Calculated properties

BN (F-43m), C on B's site next to Mg on B's site, charge -1, spin 1/2, about C1 symmetry, nucleus: B with 4 N at 1.56 to 1.57 Å, 2.35 Å from the atom with the most spin by HSE06 hybrid DFT (remark: this charge is never the stable one; in a test radical the isotropic part was over 25% off the all-electron value) => principal ¹¹B hyperfine coupling constant of smallest magnitude 15.5 MHz, principal ¹¹B hyperfine coupling constant with the second-largest absolute value 17.2 MHz, principal ¹¹B hyperfine coupling constant with the largest absolute value 19.9 MHz, part of the ¹¹B hyperfine constant a_iso due to core-electron spin polarization -0.55 MHz